First-principles data

LDA gives HfFe4Co [F-43m, no. 216] a ΔHf of -0.17 eV atom⁻¹.
r2SCAN gives Na2LiCoH6 [P-3m1, no. 164] an elastic stiffness constant C33 of 73.79 GPa, an elastic stiffness constant C44 of 6.91 GPa, a ν_VRH of 0.210, a polycrystalline P-wave velocity of 4.879 km s⁻¹, a transverse wave speed cT in a polycrystalline solid of 2.955 km s⁻¹ and a Debye temperature (elastic) of 444.9 K.
mBEEF predicts that FeCuSi [P63/mmc] (remark: not the ground state) has a theoretical VBM–CBM gap of 0.00 eV.
rMS-RPBEl predicts that PbCu3O2Se2 [Fmm2, no. 42] has a DOS within ~0.2 eV of EF of 0.306 states/eV per atom.